At the r²SCAN + spin-orbit coupling level, electrons in Li3CuO3 (P42/mnm) shows a Seebeck coefficient at 300 K (doping 1e+18 per cm³) of -626 μV/K, a Seebeck coefficient at 300 K (doping 1e+19 per cm³) of -429 μV/K, a Seebeck coefficient at 300 K (doping 1e+20 per cm³) of -237 μV/K and a Seebeck coefficient at 300 K (doping 1e+21 per cm³) of -85 μV/K.
At the HSE06 + spin-orbit coupling level, holes in Be2 La2 O5 (C2/c) shows a Seebeck coefficient at 300 K (doping 1e+18 per cm³) of 600 μV/K, a Seebeck coefficient at 300 K (doping 1e+19 per cm³) of 404 μV/K, a Seebeck coefficient at 300 K (doping 1e+20 per cm³) of 220 μV/K and a Seebeck coefficient at 300 K (doping 1e+21 per cm³) of 87 μV/K.
According to r²SCAN + spin-orbit coupling, holes in In2 O7 Ti2 (C2/m) has a Seebeck coefficient at 300 K (doping 1e+18 per cm³) of 760 μV/K, a Seebeck coefficient at 300 K (doping 1e+19 per cm³) of 561 μV/K, a Seebeck coefficient at 300 K (doping 1e+20 per cm³) of 365 μV/K and a Seebeck coefficient at 300 K (doping 1e+21 per cm³) of 179 μV/K.
At the r²SCAN + spin-orbit coupling level, electrons in C8H4N4O2Pb (C2221) (remark: The electrons are so heavy that they may hop rather than move in bands, which the calculation assumes) shows a Seebeck coefficient at 300 K (doping 1e+18 per cm³) of -717 μV/K, a Seebeck coefficient at 300 K (doping 1e+19 per cm³) of -519 μV/K, a Seebeck coefficient at 300 K (doping 1e+20 per cm³) of -320 μV/K and a Seebeck coefficient at 300 K (doping 1e+21 per cm³) of -120 μV/K.
According to HSE06, holes in TmMgSn (I4/mmm) has a Seebeck coefficient at 300 K (doping 1e+18 per cm³) of 1 μV/K, a Seebeck coefficient at 300 K (doping 1e+19 per cm³) of 1 μV/K, a Seebeck coefficient at 300 K (doping 1e+20 per cm³) of 1 μV/K and a Seebeck coefficient at 300 K (doping 1e+21 per cm³) of 0 μV/K.
At the HSE06 + spin-orbit coupling level, electrons in F3 In2 (C2/m) shows a Seebeck coefficient at 300 K (doping 1e+18 per cm³) of -433 μV/K, a Seebeck coefficient at 300 K (doping 1e+19 per cm³) of -241 μV/K, a Seebeck coefficient at 300 K (doping 1e+20 per cm³) of -86 μV/K and a Seebeck coefficient at 300 K (doping 1e+21 per cm³) of -23 μV/K.
According to r²SCAN + spin-orbit coupling, electrons in O4 Sn3 (P21/c) has a Seebeck coefficient at 300 K (doping 1e+18 per cm³) of -498 μV/K, a Seebeck coefficient at 300 K (doping 1e+19 per cm³) of -302 μV/K, a Seebeck coefficient at 300 K (doping 1e+20 per cm³) of -124 μV/K and a Seebeck coefficient at 300 K (doping 1e+21 per cm³) of -26 μV/K.
According to HSE06 + spin-orbit coupling, holes in Cl1 O4 P1 Sn2 (Ama2) has a Seebeck coefficient at 300 K (doping 1e+18 per cm³) of 459 μV/K, a Seebeck coefficient at 300 K (doping 1e+19 per cm³) of 267 μV/K, a Seebeck coefficient at 300 K (doping 1e+20 per cm³) of 123 μV/K and a Seebeck coefficient at 300 K (doping 1e+21 per cm³) of 52 μV/K.
According to r²SCAN + spin-orbit coupling, holes in Hf1 P2 (Pnma) (remark: The undoped crystal's own electrons and holes change the coefficient by 10 μV/K or more up to 10²¹ per cm³ at 300 K, up to 10²¹ at 600 K and up to 10²¹ at 900 K, and the second set's often at heavier doping and lower temperature too. Those values, of which some even have their sign reversed, hang on the overlap, and on giving electrons and holes the same relaxation time. r2SCAN can close a real gap. HSE06 gives these bands no gap) has a Seebeck coefficient at 300 K (doping 1e+18 per cm³) of 0 μV/K, a Seebeck coefficient at 300 K (doping 1e+19 per cm³) of 0 μV/K, a Seebeck coefficient at 300 K (doping 1e+20 per cm³) of 0 μV/K and a Seebeck coefficient at 300 K (doping 1e+21 per cm³) of 1 μV/K.
According to r²SCAN + spin-orbit coupling, electrons in Ag2Si2O5 (Pbcn) has a Seebeck coefficient at 300 K (doping 1e+18 per cm³) of -433 μV/K, a Seebeck coefficient at 300 K (doping 1e+19 per cm³) of -240 μV/K, a Seebeck coefficient at 300 K (doping 1e+20 per cm³) of -84 μV/K and a Seebeck coefficient at 300 K (doping 1e+21 per cm³) of -21 μV/K.
At the r²SCAN + spin-orbit coupling level, holes in TmBi2O4I (P4/mmm) shows a Seebeck coefficient at 300 K (doping 1e+18 per cm³) of 611 μV/K, a Seebeck coefficient at 300 K (doping 1e+19 per cm³) of 412 μV/K, a Seebeck coefficient at 300 K (doping 1e+20 per cm³) of 215 μV/K and a Seebeck coefficient at 300 K (doping 1e+21 per cm³) of 52 μV/K.
At the r²SCAN + spin-orbit coupling level, holes in Pb3TiO5 (P21) shows a Seebeck coefficient at 300 K (doping 1e+18 per cm³) of 547 μV/K, a Seebeck coefficient at 300 K (doping 1e+19 per cm³) of 350 μV/K, a Seebeck coefficient at 300 K (doping 1e+20 per cm³) of 166 μV/K and a Seebeck coefficient at 300 K (doping 1e+21 per cm³) of 56 μV/K.
At the r²SCAN + spin-orbit coupling level, electrons in HgAl2S4 (I-4) shows a Seebeck coefficient at 300 K (doping 1e+18 per cm³) of -336 μV/K, a Seebeck coefficient at 300 K (doping 1e+19 per cm³) of -154 μV/K and a Seebeck coefficient at 300 K (doping 1e+20 per cm³) of -44 μV/K.
According to r²SCAN + spin-orbit coupling, holes in Mg1 N2 Zr1 (R-3m) has a Seebeck coefficient at 300 K (doping 1e+18 per cm³) of 636 μV/K, a Seebeck coefficient at 300 K (doping 1e+19 per cm³) of 439 μV/K, a Seebeck coefficient at 300 K (doping 1e+20 per cm³) of 247 μV/K and a Seebeck coefficient at 300 K (doping 1e+21 per cm³) of 82 μV/K.
According to HSE06 + spin-orbit coupling, electrons in RbAgF3 (I4/mcm) has a Seebeck coefficient at 300 K (doping 1e+18 per cm³) of -8 μV/K, a Seebeck coefficient at 300 K (doping 1e+19 per cm³) of -8 μV/K, a Seebeck coefficient at 300 K (doping 1e+20 per cm³) of -7 μV/K and a Seebeck coefficient at 300 K (doping 1e+21 per cm³) of -2 μV/K.
At the r²SCAN + spin-orbit coupling level, holes in Cu1 Pt2 S4 (P2/m) (remark: The undoped crystal's own electrons and holes change the coefficient by 10 μV/K or more up to 10¹⁹ per cm³ at 600 K and up to 10²⁰ at 900 K, and the second set's often at heavier doping and lower temperature too. Those values, of which some even have their sign reversed, hang on the gap, and on giving electrons and holes the same relaxation time. r2SCAN usually makes a gap too narrow. HSE06 gives these bands a gap of 0.98 eV) shows a Seebeck coefficient at 300 K (doping 1e+18 per cm³) of 496 μV/K, a Seebeck coefficient at 300 K (doping 1e+19 per cm³) of 303 μV/K, a Seebeck coefficient at 300 K (doping 1e+20 per cm³) of 138 μV/K and a Seebeck coefficient at 300 K (doping 1e+21 per cm³) of 86 μV/K.